Within PBE, NaCrSSe [R3m] is found to have a formation energy of -0.9 eV per atom.
In2Ga6Se5S3 [P3m1] was studied in r2SCAN+D3(BJ) (remark: doubtful: it includes the strain energy of another functional's geometry), where its formation energy equals -0.7 eV per atom.
Within PET-MAD-S 1.6 (machine-learned potential), BePb4SSe4 [I4mm] is found to have a formation energy of -0.5 eV per atom.
CsCl-type CoFe was studied in PBEsol, where its formation energy equals 0.0 eV per atom.